Computed values

Compound & Space group & System & Method & Remark & Result \\
\hline
NiTiMoO$_{6}$ & P2/c & - & r2SCAN+U & - & V/N 10.5 A^3/atom \\
Tl2BaGeTe4 & I-42m & (110) surface & r2SCAN & - & ionization energy 4.61 eV \\
MnCo2Cu2Be2Ga & P4/mmm & - & r2SCAN & - & enthalpy of formation -0.11 eV per atom \\
ErNi₄B & P6/mmm & (11-22) facet, no spin & r2SCAN & - & E$_{vac}$ − E$_{F}$ 4.13 eV \\
CaAgCu$_{2}$Co$_{2}$Ge$_{2}$O$_{12}$ & Pnnn & - & r2SCAN & - & magnetic moment per atom 0.05 μB/atom \\
BiPa$_{2}$S$_{6}$ & C2/m & - & r2SCAN+rVV10 & the magnetic order is undecided & magnetic moment per atom 0.11 μB/atom \\
BiRhRuO$_{6}$ & P1 & - & r2SCAN+rVV10 & - & largest local moment 1.28 μB; magnetization 0.08 T; spin polarization ratio at the Fermi energy (absolute value) 31 % \\
Mg2HgZnTe4 & I-4 & - & r2SCAN+rVV10 & - & K$_{0}$ 43 GPa \\